Calculated properties

formula, system, method, remark, Hirshfeld magnetic moment of Pb [μB], total magnetic moment [μB]
one Pb atom on free-standing monolayer 1T-HfSe2 with one Se vacancy in the upper face, at the transition state for passing through, r²SCAN+rVV10, the spin state depends on the k-mesh, 0.00, 0.0